First-principles data

| compound | space group | case | theory | result |
|---|---|---|---|---|
| SnSi3O8 | C2/m | -3% [010] uniaxial strain, lateral dimensions fixed | PET-MAD-S 1.6 (machine-learned potential) | strain energy per atom 16.87 meV per atom; longitudinal stress in uniaxial tension (+) or compression (−) -21.36 GPa |
| CsPbBr2Cl | P4/mmm | biaxial ε_∥ = -1%, (110) plane | DFT (PBE) | strain energy per atom 0.931 meV per atom; average in-plane stress (tensile positive) -0.337 GPa |
| HfSiO4 (hafnium silicate) | F-43m | -2.4% strain applied along the [111] axis | r²SCAN+SOC | strain energy per atom 3.366 meV per atom; longitudinal stress in uniaxial tension (+) or compression (−) -1.903 GPa |
| KLaSiS4 | P2_1/m | -1.5% strain applied along the [100] axis | MACE-MPA-0 (machine-learned potential) | strain energy per atom 0.802 meV per atom; longitudinal stress in uniaxial tension (+) or compression (−) -0.629 GPa |
| HfV3O8 | Pmmm | (001) in-plane biaxial strain of +4.5%, no out-of-plane cell relaxation | MACE-MPA-0 (machine-learned potential) | strain energy per atom 67.93 meV per atom; average in-plane stress (tensile positive) 19.84 GPa |
| TiSn3S8 | R-3m | +3% strain applied along the [11-20] axis | DFT (PBEsol) | strain energy per atom 3.161 meV per atom; longitudinal stress in uniaxial tension (+) or compression (−) 1.629 GPa |
| zinc-blende CdTe | F-43m | -1% uniaxial strain along [001] | SCAN | strain energy per atom 0.323 meV per atom; longitudinal stress in uniaxial tension (+) or compression (−) -0.246 GPa |
| SnSb2Te4 | - | sheet, +0.8% biaxial strain in its plane | DFT (PBE) | strain energy per atom 0.675 meV per atom; mean in-plane 2D stress (positive = tensile) 0.764 N/m |
| W7Mo | C2/m | -0.8% uniaxial strain along [010] | GFN1-xTB (tight binding) | strain energy per atom 1.333 meV per atom; longitudinal stress in uniaxial tension (+) or compression (−) -2.849 GPa |
| A-type lanthanum oxide | - | +2% strain applied along the [11-20] axis | MACE-MPA-0 (machine-learned potential) | strain energy per atom 1.083 meV per atom; longitudinal stress in uniaxial tension (+) or compression (−) 1.047 GPa |
| MgZn3O4 | Pm | biaxial ε_∥ = +0.75%, (010) plane | rigid-ion Morse (force field) | strain energy per atom 0.887 meV per atom; average in-plane stress (tensile positive) 1.621 GPa |
| SnZrGe2Si2N8 | Pm | biaxial ε_∥ = -3%, (010) plane | PET-OMAD-S (machine-learned potential) | strain energy per atom 20.29 meV per atom; average in-plane stress (tensile positive) -8.612 GPa |